SrK2C2O6 (R-3m, rhombohedral) / MACE-MPA-0 (machine-learned potential) / Voigt–Reuss–Hill shear modulus: 19.72 GPa / modulus of elasticity (Hill average): 50.73 GPa / C11: 100.4 GPa / C12: 37.21 GPa / C13: 20.72 GPa / C33: 40.80 GPa
Sn3S2Se (P-3m1, trigonal) / PET-OMat-S (machine-learned potential) / Voigt–Reuss–Hill shear modulus: 23.89 GPa / modulus of elasticity (Hill average): 62.32 GPa / C11: 84.73 GPa / C12: 31.56 GPa / C13: 44.20 GPa / C33: 68.07 GPa